DFT results

Cr2VO5 (P-1, no. 2) by r2SCAN+U -> calculated electronic band gap 0.79 eV
Ti2GaSi (Pmc21, no. 26) by r²SCAN -> calculated electronic band gap 0.00 eV
Mn3PdP4 (P21/m, no. 11) by r²SCAN -> calculated electronic band gap 0.00 eV
CdSiN2 (Pna21, no. 33) by HSE -> calculated electronic band gap 2.85 eV